DFT results

Cd3Zn2STe4 (space group Cm), 1 GPa by DFT-PBEsol -> calculated Eg 0.75 eV
Li2BeSnSe4 (space group I-4) by PET-MAD-S 1.6 (machine-learned potential) -> volume per atom 23.2 Å3/atom